At the transition-state theory on r2SCAN+rVV10 (no better than guessing on published processes) level, the initial uptake of tricarbonyl(trimethylenemethane)ruthenium after the inhibitor trimethoxy(propyl)silane (100 Pa; a layer with a one-molecule gap in each cell wherever it stays) on bare TiN(100) surface versus an amorphous SiO<sub>2</sub> surface with 4.1 OH per nm² (precursor supplied at 10 Pa) (remark: this method missed its lab check on sticking probabilities; first steps on ideal surfaces, not a film's selectivity; one patch of a glass that a learned potential made; the reference surface relaxed to a lower form; the slab has a lower form; this approach missed its lab check on selectivity) shows a log10 of the uptake rate on TiN(100) over that on SiO2 (150 °C) of 7.6.
According to r2SCAN+rVV10, a Pca2_1 HfO<sub>2</sub> (110) slab in vacuum (16 cation layers) (polar axis ∥ c, adsorbate-free) (remark: not checked against measurements; the k-mesh can miss a band edge) has an ionisation energy (mean of both faces) of 5.84 eV, an electron affinity (mean of both faces) of 1.60 eV and a calculated band gap (counting any surface states) of 4.25 eV.
At the PBE0-D3(BJ)//ωB97X-D3(BJ) level, gaseous SeMe(NHMe) (name: methyl(methylamido)selenium) (remark: not checked against measurements) shows a vertical ionization energy of 8.38 eV and an adiabatic ionization energy of 7.40 eV.
According to r2SCAN+rVV10, EtOH adsorbed on TiN(111), with a full layer of NH in the places of the next N (coverage 1.08 per nm², intact) (remark: not checked against measurements; an idealized termination) has an adsorption energy (negative if bound) of -0.49 eV.
According to DFT (LDA), layer-ordered wurtzite AlN with In on 25% of cation sites, all in every second (0001) cation layer (no external stress, supercell composition Al<sub>36</sub>In<sub>12</sub>N<sub>48</sub>) has a longitudinal sound speed along c at open circuit of 9.00 km/s.
According to rev-vdW-DF2, the reaction CH2NH* → CHNH* + H* on Si-terminated hexagonal MoSi2(10-11) (remark: this method missed its lab check) has an activation barrier from the adsorbed reactant of 0.99 eV and an energy of the transition state relative to the gas-phase reactant of -1.14 eV.
At the DFT (LDA) level, Sr<sub>2</sub>TiO<sub>4</sub>:La,Sc (RP structure, 2 La_Sr and 2 Sc_Ti per 4 f.u.) (lowest arrangement found, stress-free, space group Pc, the ideal Ruddlesden-Popper cell's axes a ≤ b) (remark: the same calculation in r2SCAN+rVV10 missed its lab check) shows a soft-mode frequency along a of 155 cm-1, a soft-mode frequency along b of 155 cm-1, a soft-mode frequency along c of 210 cm-1, a soft-mode share of the ionic permittivity along a of 0.18, a soft-mode share of the ionic permittivity along b of 0.18 and a soft-mode share of the ionic permittivity along c of 0.28.
According to r2SCAN-D4/SMD//B3LYP-D4, the aqueous cleavage of the Si-B bond of Si(OH)3-BH3⁻ (a cluster model of boron-doped silicon) by OH⁻ (1 M etchant, +3 explicit H2O, dissociative route) (remark: this method missed its lab check; the change with temperature is unreliable; continuum solvation is poor at so high a charge) has a log10 of the Eyring rate per bond in s⁻¹ (80 °C, 1 mol/L of etchant) of -4.6.
At the r2SCAN + one-dimensional multiphonon theory with HSE06 coupling level, a nitrogen–silicon divacancy in beta-N<sub>4</sub>Si<sub>3</sub> (P6<sub>3</sub>/m) (3-coordinate N site, mean N–Si bond length 1.74 Å, spin-only moments 0 μB (charge -1) and 1 μB (charge -2), charge -2 in a higher-lying local minimum) (remark: one charge is never the lowest (negative U); one vibration describes it poorly; the carrier changes its orbital on the way; from an extrapolated curve; near or past the s-wave limit, so it only shows fast capture; such values missed their lab check badly, and real capture can be far faster) shows a direct multiphonon capture cross-section at 300 K (hole capture at charge -2) of 2.9e-13 cm².
According to RPBE, a Zr vacancy in SiZr (Cmcm) (remark: the same calculation in r2SCAN missed its lab check on diffusion in compounds) has an effective formation energy (stoichiometric crystal at 300 °C) of 2.10 eV.
According to r2SCAN on HSE06 geometries, an Al-for-Ti substitution in anatase O<sub>2</sub>Ti (charge +1, spin 1, about Cs symmetry, nucleus: O with 3 Ti at 1.92 to 2.00 Å, 2.78 Å from the atom with the most spin, mean of 2 alike) (remark: a lower, rearranged state exists) has a quadrupole coupling eQVzz/h of ¹⁷O of -0.97 MHz and a net spin on the atom (in its Voronoi cell) of 0.040 electrons.
According to r2SCAN on PBEsol geometries, Mo on W's site at the ⟨100⟩ edge dislocation in W (Im-3m) (b = ⟨100⟩, line direction ⟨011⟩, slip plane (011), defect spacing of 8.9 Å along the line) (remark: this method missed its lab check) has a binding energy to the dislocation (positive if they attract) of 0.24 eV.
According to transition-state theory on optB88-vdW//r2SCAN+rVV10, dimethylbis(methylcyclopentadienyl)hafnium adsorbed on amorphous WO3 with 4.1 OH per nm² (a model of tungsten's native oxide) (1.46 nm² cell) (remark: not checked against measurements; one patch of a glass that a learned potential made) has a Arrhenius activation energy of molecular desorption (250 °C) of 1.06 eV, a log10 of the rate constant of molecular desorption in s⁻¹ (150 °C) of 5.0, a log10 of the rate constant of molecular desorption in s⁻¹ (250 °C) of 7.5, a log10 of the rate constant of molecular desorption in s⁻¹ (350 °C) of 9.1 and a log10 of the rate constant of molecular desorption in s⁻¹ (450 °C) of 10.3.
At the RPBE on rescaled r2SCAN geometries level, F trapped at a vacancy in Mo (Im-3m) (vacancies in thermal equilibrium, HF and H<sub>2</sub> partial pressures of 1 bar each, neglecting compound formation) (remark: not checked against measurements) shows a log10 of the solubility in F atoms per host atom (100 °C) of -58.3, a log10 of the solubility in F atoms per host atom (400 °C) of -33.9 and a log10 of the solubility in F atoms per host atom (800 °C) of -22.4.
At the r2SCAN with semicore states level, an O atom (bonded to 3 In at 2.04 to 2.13 Å) in InGaZnO<sub>4</sub> (amorphous, low density, 5.53 g/cm³) (quenched structure 7, no defects) (remark: such values missed their lab check; a learned potential made the glass) shows a quadrupole coupling C_Q of ¹⁷O of 4.96 MHz.
According to rev-vdW-DF2, CO<sub>2</sub>* on Al/Ni-terminated NiAl(110) precovered with 8.5 CO/nm² (A = 0.94 nm²) has a net Bader charge on the adsorbate of -0.01 e, a work function change on adsorption of -0.02 eV and a highest harmonic wavenumber of the adsorbate of 2353 cm-1.
At the r2SCAN+rVV10 level, the reaction Si-O + HBr → Si-Br + H-O of one molecule with one Si-O bond in Si<sub>2</sub>N<sub>2</sub>O with an amorphous structure (one typical bond, r = 1.64 Å, θ(Si–O–Si) = 126°, nearest neighbors of attacked Si: 1 O and 3 N, of leaving O: 2 Si) (remark: a learned potential made the glass; the highest of 2 saddles; rough, as the saddle's unstable mode wasn't resolved) shows a zero-point correction to the transition-state energy (relative to the free gas and the empty glass) of 0.13 eV.
At the r2SCAN+rVV10 level, Ta(NMe2)5 adsorbed on Si(111), with one CH3 on each top Si atom (intact molecule, surface coverage 0.87 nm^-2) shows a net Bader charge on the adsorbate of 0.00 e and a vacuum level shift on adsorption of -0.27 eV.
According to r2SCAN-D4//ωB97X-D3(BJ), the reaction IrCl(CO)<sub>3</sub>(g) + e⁻ → IrCl(CO)<sub>2</sub>(g) + CO⁺(g) + 2e⁻ (remark: not checked against measurements) has a thermochemical threshold energy at 0 K of 15.38 eV.
According to transition-state theory on HSE06-D3(BJ)//r2SCAN+rVV10, the reaction RuCp2 → C10H9Ru* + H* (by C-H scission, and then H2O leaves to the gas, taking the surface's OH with it; RuCp2 = bis(cyclopentadienyl)ruthenium) on model native oxide of Cu: Cu<sub>2</sub>O(100), bridging OH coverage 5.6 per nm² (A = 1.43 nm², P = 10 Pa) (remark: r2SCAN+rVV10 missed its lab check on sticking probabilities; a lower path may exist) has a Arrhenius activation energy of the reaction from the adsorbed state (250 °C) of 1.51 eV, a log10 of the rate constant of the reaction from the adsorbed state in s⁻¹ (250 °C) of -1.8, a log10 of the reverse rate constant in s⁻¹ (250 °C) of 10.4 and a log10 of the reaction probability per collision (250 °C) of -10.1.
According to harmonic transition-state theory on optB88-vdW//rev-vdW-DF2, the reaction NHNH* → NHN* + H* on Rh(111) (remark: the same calculation in rev-vdW-DF2 missed its lab check on barriers) has a log10 of the forward rate constant in s⁻¹ (200 °C) of 5.5, a log10 of the forward rate constant in s⁻¹ (300 °C) of 6.8, a log10 of the forward rate constant in s⁻¹ (400 °C) of 7.8, a log10 of the backward rate constant in s⁻¹ (300 °C, per site at unit coverages) of 4.0 and a log10 of the reaction probability per collision from the gas (300 °C) of 0.0.
According to r2SCAN+rVV10, fluorinated α-Al<sub>2</sub>O<sub>3</sub>(0001) (5.1 nm⁻² terminal F, 5.1 nm⁻² bridging F) with adsorbed HF (intact molecule, surface coverage 0.73 nm^-2) (remark: a bond of the surface opens) has a deformation energy of the surface of 0.94 eV, a deformation energy of the adsorbate of 0.17 eV, an interaction energy of the deformed adsorbate and surface of -2.01 eV, a nonlocal dispersion term of the adsorption energy of -0.11 eV, a zero-point energy change on adsorption of 0.07 eV and a highest harmonic wavenumber of the adsorbate of 2568 cm-1.
At the HSE06-D3(BJ)//r2SCAN+rVV10 level, the reaction CH3* + H* → CH4(g) (recombinative desorption) at two neighbouring top atoms (Ga-CH3 and Ga-H) on otherwise H-covered GaN(0001) surface at +1.5% biaxial in-plane strain (75% H coverage of the top-layer atoms, lateral cell area 1.08 nm²) (remark: not checked against measurements) shows a reaction energy (to the separated products) of 2.26 eV, a reaction energy (to the adsorbed products, before desorption) of 1.99 eV and a desorption energy of the gaseous product of 0.28 eV.
According to transition-state theory on rev-vdW-DF2//r2SCAN+rVV10, the reaction O-H* + Ru(EtCp)2 → O-Ru(EtCp)* + EtCpH (Ru(EtCp)2 = bis(ethylcyclopentadienyl)ruthenium) at a full inhibitor layer of trimethoxy(propyl)silane (bound by Si(nPr)(OMe)3 + H* → SiC5H13O2* + CH4O; 1.6 per nm²), less one molecule per cell, on amorphous Ta2O5 with 4.7 OH per nm² (1.27 nm² cell, gas at 10 Pa) (remark: not checked against measurements; one patch of a glass that a learned potential made; the slab has a lower form; with estimated vibrations) has a Arrhenius activation energy of desorption of the gaseous product (250 °C) of 1.90 eV and a log10 of the rate constant of desorption of the gaseous product in s⁻¹ (250 °C) of 1.4.
According to ωB97M-V//r2SCAN+rVV10, the reaction OH* + aniline → NHPh* + H2O on hydroxylated m-ZrO<sub>2</sub>(-111) slab carrying 4.5 bridging OH per nm² (supercell area of 1.33 nm²) (remark: r2SCAN+rVV10 missed its lab check on barriers; includes a rearrangement of the surface) has an activation barrier (from the adsorbed state) of 0.52 eV.
At the LAK ΔSCF on r2SCAN geometries level, an O atom (of a hydroxyl; neighbours Ga at 1.88 Å (which has 4 O), Zn at 2.03 Å (4 O), Zn at 2.14 Å (6 O); H at 1.020 Å; 1.02 Å from the defect) at interstitial H (charge +1; as a hydroxyl; nearest metals Ga at 2.3 Å, Ga at 2.3 Å, Zn at 2.7 Å, In at 2.8 Å and Zn at 3.0 Å) in amorphous In-Ga-Zn oxide (In:Ga:Zn = 2:1:2) (remark: a learned potential made the glass; without the cell's charged background, about 0.2 eV higher per unit of positive charge) shows a core-level O 1s binding-energy shift (relative to its element's mean in the defect-free film) of 1.60 eV.
At the HISS level, F_O in amorphous In-Zn oxide (In:Zn = 1:2) (mean across sites, E<sub>F</sub> at CBM, reservoirs ½F<sub>2</sub> and ½O<sub>2</sub>) (remark: a learned potential made the glass; not checked against measurements; some sites trap no further electrons) shows a formation energy (charge +1) of -0.94 eV.
According to ωB97M-V/SMD//B3LYP-D4, the aqueous cleavage of the Si-C bond of Si(OH)3-C≡CH (a cluster model of a low-k film, as made or after a plasma) by F⁻ (associative attack at 1 molar etchant, with 3 more water molecules included explicitly) (remark: this method missed its lab check; B3LYP-D4 and ωB97M-V disagree, so the saddle may be misplaced) has a gas-phase electronic part of the Gibbs energy barrier at 25 °C of -108.2 kJ/mol, a continuum solvation part of the Gibbs energy barrier at 25 °C of 82.3 kJ/mol, a zero-point part of the Gibbs energy barrier at 25 °C of 13.5 kJ/mol, a thermal enthalpy part of the Gibbs energy barrier at 25 °C of -4.5 kJ/mol and an entropic (-TΔS) part of the Gibbs energy barrier at 25 °C of 64.2 kJ/mol.
According to r2SCAN ΔSCF on r2SCAN+rVV10 geometries, an F atom (in F3S; bonded to S; F-S 1.63 Å; one of 2 alike) of reacted SF4 (split into F3S (on Ru) and F (on Ru)) on clean (0001) surface of ruthenium (coverage = 0.99/nm2) (remark: its lab check passed, but had no case like this; other products may be lower) has a core-level F 1s binding energy (from the Fermi level, calibrated to one measured line) of 684.73 eV.
According to ωB97M-V/SMD//B3LYP-D4, the second transition state in the aqueous cleavage of the Si-Si bond of Si(SiH3)F2-SiH3 (a cluster model of silicon) by HO2⁻ (keeping its O-O bond) (3 further explicit waters, etchant at 1 mol/L, associative path; at this point: Si-O forms, Si-Si breaks and H transfer) has a Si-Si Wiberg bond order (bond to the leaving group) of 0.10, an intrinsic atomic orbital charge on the central Si of 1.56 e, an intrinsic atomic orbital charge on the leaving Si of -0.02 e and a Si-O Wiberg bond order (forming bond) of 0.03.
At the DFT-PBEsol level, randomly placed Cl atoms on N sites in TaN (P-6m2) (2.9 per 100 lattice sites, or 6% of the N sites) shows a density of 15.0 g/cm³ and a volume change from the perfect crystal with as many sites (uncertain by 0.5 points or more) of 2.4 %.
According to rev-vdW-DF2//PBE0-D3(BJ), the gas-phase reaction Al(Me-amd)(CH3)2 → Al(CH3NC(CH2)NCH3)(CH3) + CH4 (Me-amd: N,N'-dimethylacetamidinate) (remark: not checked against measurements) has a reaction enthalpy at 298 K of 125.1 kJ/mol.